Computed values

- CuCdS2 [C2/m]: PET-OMAD-S (machine-learned potential) VRH shear modulus G 17.27 GPa, Hill-averaged Young's modulus 47.08 GPa, νH 0.363, speed of sound (longitudinal, polycrystalline) 3.874 km s⁻¹, transverse sound velocity vt of the polycrystalline aggregate 1.795 km s⁻¹, Debye temperature from elastic constants 227.2 K